Calculated properties

At the LDA level, C40 VSi2 shows a mean density of states in a window of roughly ±0.2 eV centred on EF of 0.583 states/eV per atom.
According to BEEF-vdW, HfTaNbC3 in Imm2 (-1% uniaxial strain along [100]) has a mean density of states in a window of roughly ±0.2 eV centred on EF of 0.301 states/eV per atom.
At the HSE06 level, Ti4MoPd3 in P4/mmm, #123 shows a mean density of states in a window of roughly ±0.2 eV centred on EF of 0.752 states/eV per atom.
According to OFR2, WSi in P4/nmm, #129 (uniaxial strain ∥ [100]: -1%) has a mean density of states in a window of roughly ±0.2 eV centred on EF of 0.238 states/eV per atom, a mean magnitude of the group velocity on the Fermi surface of 4.812 10⁵ m/s, an E_strain of 1.278 meV atom⁻¹ and a uniaxial tensile stress (negative in compression) of -2.970 GPa.